DFT results

We ran r2SCAN+rVV10 on the reaction Ge2H6(g) → Ge2H5* + H* (dissociative adsorption) at the two atoms of one dimer (bare Ge and bare Ge) on clean silicon (001) surface with a 2×1 reconstruction (periodic surface cell, 2.36 nm²) and found that its TS distance between the two Ge atoms that become bonded is 3.00 Å, its TS distance between the H and Ge atoms that become bonded is 1.69 Å, its TS bond length of the Ge–H bond that is cleaved is 1.81 Å and its lower bound on the imaginary vibrational wavenumber of the transition state is 243 cm-1.